the breaking of the Ge-O bond in a cluster model of SiGe oxide, GeF3-OSiH3, on reaction with HCl in the aqueous phase (1 M pre-complexed etchant, +3 explicit H2O, associative route) was studied in LC-ωPBE-D3(BJ)/SMD//B3LYP-D4 (remark: this method missed its lab check), where its Gibbs energy of the fifth transition state relative to the separated reactants (Ge-O breaks, 25 °C) equals -2.1 kJ/mol and its Gibbs energy of the product complex relative to the separated reactants (25 °C) equals -29.6 kJ/mol.

Within LC-ωPBE-D3(BJ)/SMD//B3LYP-D4, HF-mediated Ge–O bond scission in the GeO2 model cluster GeF3-OGe(OH)3 in water (3 additional explicit water molecules, 1 M etchant, associative mechanism) (remark: this method missed its lab check) is found to have a Gibbs energy of the fifth transition state relative to the separated reactants (Ge-O breaks, 25 °C) of -13.9 kJ/mol and a Gibbs energy of the product complex relative to the separated reactants (25 °C) of -52.4 kJ/mol.

the Si-N hydrolysis reaction, assisted by H2PO4⁻, in aqueous etching of silicon nitride (modeled as a SiF3-N(SiH3)2 cluster) (3 additional explicit water molecules, 1 M etchant, associative mechanism) was studied in r2SCAN-D4/SMD//B3LYP-D4 (remark: this method missed its lab check; in ωB97M-V/SMD it lies below a neighboring minimum, so is no barrier from that side), where its Gibbs energy of the fifth transition state relative to the separated reactants (Si-N breaks and H transfer, 25 °C) equals 1.9 kJ/mol.

the Si–N bond-breaking reaction between HF and Si(NH2)2F-NHSiH3 (silicon nitride in the cluster approximation) under aqueous conditions (2 additional explicit water molecules, 1 M etchant, associative mechanism) was studied in ωB97M-V/SMD//B3LYP-D4 (remark: this method missed its lab check; the vibrations don't confirm a saddle), where its Gibbs energy of the fifth transition state relative to the separated reactants (Si-N breaks, 25 °C) equals -35.4 kJ/mol.

F⁻-mediated splitting of Si(OH)F2-OSiH3 (SiO2 model cluster) at its Si–O bond under aqueous conditions (6 additional explicit water molecules, 1 M etchant, associative mechanism) was studied in PBE0-D3(BJ)/SMD//B3LYP-D4 (remark: this method missed its lab check), where its Gibbs energy of the fifth transition state relative to the separated reactants (Si-O breaks, 25 °C) equals 30.0 kJ/mol and its Gibbs energy of the product complex relative to the separated reactants (25 °C) equals -10.2 kJ/mol.

H3O⁺-mediated Si–N bond hydrolysis in Si(NH2)3–N(CH3)SiH3 (SiCN cluster model) in aqueous solution (3 additional explicit water molecules, 1 M etchant, associative mechanism) was studied in ωB97M-V/SMD//B3LYP-D4 (remark: this method missed its lab check; in ωB97M-V/SMD it lies below a neighboring minimum, so is no barrier from that side), where its Gibbs energy of the fifth transition state relative to the separated reactants (H transfer, 25 °C) equals -58.9 kJ/mol.

Within LC-ωPBE-D3(BJ)/SMD//B3LYP-D4, Si–N bond cleavage by HF together with H3O⁺ in the silicon nitride cluster model Si(NHSiH3)F2-NHSiH3 in aqueous solution (1 M pre-complexed etchant, +3 explicit H2O, associative route) (remark: this method missed its lab check) is found to have a Gibbs energy of the fifth transition state relative to the separated reactants (H transfer, 25 °C) of -64.0 kJ/mol, a Gibbs energy of the fifth intermediate relative to the separated reactants (adduct, 25 °C) of -67.2 kJ/mol, a Gibbs energy of the sixth transition state relative to the separated reactants (Si-N breaks, 25 °C) of -15.4 kJ/mol and a Gibbs energy of the product complex relative to the separated reactants (25 °C) of -74.8 kJ/mol.

the aqueous cleavage of the Si-N bond of Si(OH)-NH at a corner of the cage Si4(NH)6, whose other corners bear H (a cluster model of silicon nitride) by water (helped by H3PO4) (3 further explicit waters, etchant at 1 mol/L, associative path) was studied in PBE0-D3(BJ)/SMD//B3LYP-D4 (remark: this method missed its lab check; the vibrations don't confirm a saddle), where its Gibbs energy of the fifth transition state relative to the separated reactants (Si-O breaks, 25 °C) equals -4.2 kJ/mol.

Within PBE0-D3(BJ)/SMD//B3LYP-D4, the reaction of the F⁻ anion with the silicon nitride model compound Si(NH2)F2-NHSiH3 to break the Si–N bond under aqueous conditions (3 additional explicit water molecules, 1 M etchant, associative mechanism) (remark: this method missed its lab check; in ωB97M-V/SMD it lies below a neighboring minimum, so is no barrier from that side) is found to have a Gibbs energy of the fifth transition state relative to the separated reactants (H transfer, 25 °C) of 6.5 kJ/mol.

Within ωB97M-V/C-PCM//B3LYP-D4, the aqueous cleavage of the Si-N bond of Si(NH2)3-NHSiH3 (a cluster model of silicon nitride) by HF with H3PO4 (3 further explicit waters, etchant at 1 mol/L, its parts already together, associative path) (remark: this method missed its lab check) is found to have a Gibbs energy of the fifth transition state relative to the separated reactants (H transfer, 25 °C) of -85.1 kJ/mol, a Gibbs energy of the fifth intermediate relative to the separated reactants (adduct, 25 °C) of -95.5 kJ/mol, a Gibbs energy of the sixth transition state relative to the separated reactants (Si-N breaks, 25 °C) of -54.8 kJ/mol and a Gibbs energy of the product complex relative to the separated reactants (25 °C) of -116.6 kJ/mol.

Within PBE0-D3(BJ)/SMD//B3LYP-D4, the wet-etch step in which aqueous OH⁻ breaks the Ge-O bond of the GeO2 cluster model Ge(OH)F2-OGe(OH)3 (3 additional explicit water molecules, 1 M etchant, associative mechanism) (remark: this method missed its lab check) is found to have a Gibbs energy of the fifth transition state relative to the separated reactants (2 H transfers, 25 °C) of -39.8 kJ/mol, a Gibbs energy of the fifth intermediate relative to the separated reactants (adduct, 25 °C) of -57.3 kJ/mol, a Gibbs energy of the sixth transition state relative to the separated reactants (Ge-O breaks, 25 °C) of -56.6 kJ/mol and a Gibbs energy of the product complex relative to the separated reactants (25 °C) of -92.0 kJ/mol.

the aqueous oxidation of the Si-H bond of Si(NH2)3-H (a cluster model of hydrogen-rich nitride or polysilazane) by H2O2 (3 additional explicit water molecules, 1 M etchant, stepwise oxidation) was studied in ωB97M-V/SMD//B3LYP-D4 (remark: this method missed its lab check; probably too high, as this functional overestimates saddles with a long O-O bond), where its Gibbs energy of the fifth transition state relative to the separated reactants (H-O forms, Si-H breaks, O-O breaks and H transfer, 25 °C) equals 30.2 kJ/mol.